{"formula": "zircon-type HfSiO4", "case": "sodium hopping between interstitial positions, path: the lowest for long-range travel along one line, charge +1", "xc": "HSE06", "remark": "not checked against measurements", "lowest eigenvalue of the saddle-point elastic dipole tensor relative to the orientation-averaged ground state (positive for lattice expansion) [eV]": -1.5, "intermediate principal component of the activation elastic dipole, saddle point minus orientation-averaged ground state (positive if it expands the crystal) [eV]": 1.3, "largest principal value of the saddle-point elastic dipole tensor relative to the orientationally averaged ground-state dipole tensor (positive for lattice expansion) [eV]": 2.2}
{"formula": "zinc-blende SiGe", "case": "hydrogen hopping between interstitial positions, an ordered alloy, path: the lowest for long-range travel, charge -1", "xc": "HSE06", "remark": "not checked against measurements", "lowest eigenvalue of the saddle-point elastic dipole tensor relative to the orientation-averaged ground state (positive for lattice expansion) [eV]": -5.2, "intermediate principal component of the activation elastic dipole, saddle point minus orientation-averaged ground state (positive if it expands the crystal) [eV]": 2.6, "largest principal value of the saddle-point elastic dipole tensor relative to the orientationally averaged ground-state dipole tensor (positive for lattice expansion) [eV]": 2.6}
{"formula": "bixbyite In2O3", "sg": "Ia-3, #206", "case": "vacancy-assisted diffusion of substitutional nitrogen on oxygen sites, path: the lowest for long-range travel, charge +1", "xc": "HSE06", "remark": "a rival form or path lies close; not checked against measurements", "lowest eigenvalue of the saddle-point elastic dipole tensor relative to the orientation-averaged ground state (positive for lattice expansion) [eV]": 1.5, "intermediate principal component of the activation elastic dipole, saddle point minus orientation-averaged ground state (positive if it expands the crystal) [eV]": 4.4, "largest principal value of the saddle-point elastic dipole tensor relative to the orientationally averaged ground-state dipole tensor (positive for lattice expansion) [eV]": 8.4}
{"formula": "C", "sg": "Fd-3m, #227", "case": "germanium hopping between interstitial positions, path: the lowest for long-range travel, charge 0", "xc": "r2SCAN", "remark": "a change of spin could lower the barrier; this method missed its lab check", "lowest eigenvalue of the saddle-point elastic dipole tensor relative to the orientation-averaged ground state (positive for lattice expansion) [eV]": -40.8, "intermediate principal component of the activation elastic dipole, saddle point minus orientation-averaged ground state (positive if it expands the crystal) [eV]": 11.6, "largest principal value of the saddle-point elastic dipole tensor relative to the orientationally averaged ground-state dipole tensor (positive for lattice expansion) [eV]": 39.2}
{"formula": "fcc Ag", "case": "vacancy-assisted diffusion of substitutional zirconium on silver sites, path: the lowest for long-range travel", "xc": "PBEsol", "remark": "a rival form or path lies close; this method missed its lab check", "lowest eigenvalue of the saddle-point elastic dipole tensor relative to the orientation-averaged ground state (positive for lattice expansion) [eV]": -3.7, "intermediate principal component of the activation elastic dipole, saddle point minus orientation-averaged ground state (positive if it expands the crystal) [eV]": 0.1, "largest principal value of the saddle-point elastic dipole tensor relative to the orientationally averaged ground-state dipole tensor (positive for lattice expansion) [eV]": 4.9}
{"formula": "CaF2", "sg": "Fm-3m", "case": "Cu migration by the interstitial mechanism, path: the lowest for long-range travel, charge +1", "xc": "r2SCAN", "remark": "not checked against measurements", "lowest eigenvalue of the saddle-point elastic dipole tensor relative to the orientation-averaged ground state (positive for lattice expansion) [eV]": 1.3, "intermediate principal component of the activation elastic dipole, saddle point minus orientation-averaged ground state (positive if it expands the crystal) [eV]": 8.3, "largest principal value of the saddle-point elastic dipole tensor relative to the orientationally averaged ground-state dipole tensor (positive for lattice expansion) [eV]": 13.9}
{"formula": "MnP-type NiSi", "case": "vacancy-assisted diffusion of substitutional phosphorus on silicon sites, path: the lowest for long-range travel", "xc": "PBEsol", "remark": "a rival form or path lies close; not checked against measurements", "lowest eigenvalue of the saddle-point elastic dipole tensor relative to the orientation-averaged ground state (positive for lattice expansion) [eV]": 1.6, "intermediate principal component of the activation elastic dipole, saddle point minus orientation-averaged ground state (positive if it expands the crystal) [eV]": 6.8, "largest principal value of the saddle-point elastic dipole tensor relative to the orientationally averaged ground-state dipole tensor (positive for lattice expansion) [eV]": 9.2}
{"formula": "CaF2-type CoSi2", "case": "vacancy-assisted diffusion of substitutional phosphorus on silicon sites, path: the lowest for long-range travel", "xc": "r2SCAN", "remark": "not checked against measurements", "lowest eigenvalue of the saddle-point elastic dipole tensor relative to the orientation-averaged ground state (positive for lattice expansion) [eV]": -4.1, "intermediate principal component of the activation elastic dipole, saddle point minus orientation-averaged ground state (positive if it expands the crystal) [eV]": -0.7, "largest principal value of the saddle-point elastic dipole tensor relative to the orientationally averaged ground-state dipole tensor (positive for lattice expansion) [eV]": 17.1}